Simulation summary

crystal  space group  method  E_form [eV/atom]
LiMnF₄ (lithium manganese fluoride)  P2₁/c, #14  r2SCAN+U  -2.9
BiLu₂O₄Cl  Cmcm, #63  DFT-PBE  -2.6
GdHfTa₃C₅ (gadolinium hafnium tantalum carbide)  Cm, #8  DFT (r2SCAN)  -0.7
Li₂OH₃F₃  Cmc2₁, #36  DFT-PBE  -2.0
TiSr₂O₃F₂  P4/nmm, #129  DFT (r2SCAN)  -3.7
NiTi₄N₃ (nickel titanium nitride)  P6₃/mmc, #194  DFT-PBE  -1.4
FeNiSi (iron nickel silicide)  Pnma, #62  DFT (r2SCAN)  -0.4
KPrGeSe4  P21  DFT (r2SCAN)  -1.3